We ran DFT (r2SCAN) on Al [#225] (under a constant hydrostatic tension of 2 GPa, in shear on (111) along [11-2], other stresses relaxed, stress and strain counted from the hydrostatic state) and found that its strain enthalpy at 1.4% shear strain is 0.4 meV/atom, its strain enthalpy at 3.5% shear strain is 2.2 meV/atom, its strain enthalpy at 7% shear strain is 8.6 meV/atom, its strain enthalpy at 10.5% shear strain is 18.4 meV/atom and its strain enthalpy at 14% shear strain is 30.1 meV/atom.